Calculations on Ge atom migration along the coincidence-matched Ir(111)/TiN(111) heterointerface with Ti-terminated TiN (16:13 coincidence cell, rotation angle 13.9°, TiN strained by 0.8% and 0.8%) with r2SCAN (remark: this method missed its lab check; an idealized interface; metastable, as the host can rebuild around the defect) yield a Ge_Ir–V_Ir pair migration barrier along [-101] of 2.34 eV and a Ge_Ir–V_Ir pair migration barrier along [1-21] of 2.34 eV.